Task: estimate the r²SCAN+rVV10 result for Ba₂CdO₂Br₂ (space group #12).
Answer: mean electron mass 0.43 electron masses

Q: What does r²SCAN+rVV10 give for Sr₂MgBi₂ (space group #36)?
A: The mean electron mass is 0.22 electron masses.

Task: estimate the r2SCAN meta-GGA result for Ba₂B₂O₅ (space group #2).
Answer: mean electron mass 0.57 electron masses

Q: What does r2SCAN meta-GGA give for Na₄SnO₄ (space group #63)?
A: The mean electron mass is 0.41 electron masses.